amorphous In-Ga-Zn oxide (In:Ga:Zn = 1:4:1), O atom (bonded to 4 Ga at 1.97 to 2.11 Å), defect-free, quenched sample 7
functional: r2SCAN meta-GGA
remark: such values missed their lab check; a learned potential made the glass
¹⁷O C_Q: 1.54 MHz
asymmetry parameter of the nuclear quadrupole interaction: 0.76

O_i near the o-Hf0.5Zr0.5O2(100)/a-SiO2 interface, 1.2 Å into the amorphous SiO2 from interface 1, bonded to 1 O + 1 Si at charge +2, bonded to 1 Hf + 1 Si at charge -2, Fermi level at the VBM of orthorhombic Hf0.5Zr0.5O2, against O2 molecules
functional: HSE06 hybrid DFT
remark: one site in one model; not checked against measurements
ΔEf, charge state 0: 0.95 eV
ΔEf, charge state -1: 3.69 eV

ordered Hf0.5Zr0.5O2 (Pc), fluorine incorporated on the oxygen sublattice complexed with silicon incorporated on the hafnium sublattice (F_O–Si_Hf), polar orthorhombic phase, Hf and Zr in alternate (001) planes, charge 0, spin 1/2, on the O site with 2 Hf and 1 Zr at a mean 2.11 Å, about C1 symmetry, nucleus: O with 1 Si at 1.70 Å and 2 Zr at 2.11 to 2.26 Å, 1.7 Å from the atom with the most spin
functional: HSE06 hybrid DFT
remark: this charge is never the stable one
smallest-magnitude principal value of the ¹⁷O hyperfine tensor: -35.2 MHz
intermediate-magnitude principal value of the ¹⁷O hyperfine tensor: -35.4 MHz
¹⁷O principal hyperfine coupling constant (largest in magnitude): -53.6 MHz
core contribution to the ¹⁷O Fermi contact term: 4.01 MHz

gas-phase dissociative ionization e⁻ + Ga(NH2)(NHtBu)2 → Ga(NH2)(NHtBu)⁺ + NHtBu + 2 e⁻
functional: PBE0-D3(BJ)//ωB97X-D3(BJ)
remark: not checked against measurements
thermochemical threshold Eth(0 K): 9.53 eV

(101)-oriented alpha-cristobalite SiO2 with 4.9 Q3 Si-OH surface sites per nm², band of the symmetric C-H stretch of CH3 bonded to N (6 modes per cell) at the reacting site after the step Mg-O-H* + Hf(NMe2)4 → Mg-O-Hf(NMe2)3* + HNMe2 (earlier: MgCp2 binds at O-H and loses Cp as CpH, then H2O replaces the grafted group's Cp with OH, releasing CpH), in-plane cell area of 1.6 nm²
functional: DFT (PBEsol)
remark: not checked against measurements; the product may have lower forms; rough, from few k-points
sum of the two in-plane components of the infrared intensity per cell: 440 km/mol

non-crystalline In–Ga–Zn oxide with [In]:[Ga]:[Zn] = 1:1:2, O atom (bonded to 2 In and 2 Zn; 2.65 Å from the defect) at interstitial H (charge +1; as a hydroxyl; nearest metals Ga at 2.5 Å, Zn at 2.6 Å, Ga at 2.7 Å, In at 2.7 Å and In at 2.8 Å)
functional: r2SCAN meta-GGA
remark: such values missed their lab check; a learned potential made the glass; includes a lasting rearrangement of the glass
¹⁷O C_Q: 1.73 MHz
asymmetry parameter of the nuclear quadrupole interaction: 0.47

wz-Al0.67Sc0.33N with a cation-site Y concentration of 16.7%, ε = +2% (biaxial), (0001) film, Al24Sc16Y8N48 SQS supercell, collective wurtzite-to-wurtzite inversion via the layered-hexagonal geometry
functional: DFT (PBEsol)
remark: the same calculation in r2SCAN+rVV10 missed its lab check; real films switch at far lower fields
intrinsic Ec from the steepest slope of the path (forward): 8.6 MV/cm
theoretical intrinsic coercivity from the steepest slope of the polarization-reversal path, backward: 8.7 MV/cm

Ir(111), with a quarter layer of O in fcc hollows (2×2), Al atom (bonded to 3 N, and to O of the surface) of intact adsorbed Al(NMe2)3, coverage 0.98 per nm²
functional: RPBE ΔSCF on r²SCAN+rVV10 geometries
remark: its lab check passed, but had no case like this; its calibration, in a metal, may not carry over
BE(Al 2p3/2) relative to the Fermi edge with single-line experimental calibration: 73.25 eV

Sn_Ga-H complex near the a-HfO2/a-InGaZnO4 interface, 1.2 angstroms inside the InGaZnO4 (amorphous) from interface 1
functional: r2SCAN meta-GGA
remark: one site in one model; this method missed its lab check
r(O-H) at charge +2: 1.003 Å
harmonic O-H stretch wavenumber, charge state +2: 2972 1/cm
fundamental O-H stretch frequency (anharmonic), charge state +2: 2524 1/cm
harmonic O–deuterium stretch wavenumber, q = +2: 2164 1/cm
anharmonic O–D stretching-mode wavenumber (q = +2): 1937 1/cm

CH3CH(CH2)CH3 elimination from surface Al(CH3CH(CH2)CH3)3 leaving Al(CH3CH(CH2)CH3)2* and adsorbed CH3CH(CH2)CH3 on Al-terminated Ni2Al3(10-11)
functional: RPBE//rev-vdW-DF2
energy of the activated complex relative to the reactant in the gas phase: 0.30 eV

amorphous Ga-Zn oxide (Ga:Zn = 1:1), O atom (bonded to 2 Ga and 1 Zn at 1.82 to 1.97 Å), defect-free, quenched sample 8
functional: HSE06 on r²SCAN geometries
remark: such values missed their lab check; a learned potential made the glass
¹⁷O C_Q: 5.89 MHz

clean Ta(110), surface Ta atom (bonded to H and 10 Ta, and to C and Pt of the adsorbate; 0.2 Å above the adsorbate-free surface's top heavy atom) beside reacted Pt(MeCp)Me3 (split into C8H13Pt (on Ta) and CH3 (on Ta)), surface coverage 0.81 nm⁻²
functional: r²SCAN on r²SCAN+rVV10 geometries
remark: other products may be lower
Ta Bader charge (ground state): 0.41 e
Bader charge on core-ionised Ta, counting the hole's positive charge: -0.28 e